orthorhombic rhenium hexafluoride by r2SCAN+rVV10 shifted to the HSE06 gap => computed onset above band gap 0.03 eV, onset of direct absorption at 10 per μm 1.99 eV, direct absorption at 589 nm 12 per μm, efficiency of an ideal solar cell 0.5 μm thick by direct absorption 11.4 %
Co2La2Mn [Immm] by r2SCAN => mean Bader basin volume (La) 23.1 Å³, mean Bader basin volume (Mn) 17.9 Å³, mean Bader basin volume (Co) 19.5 Å³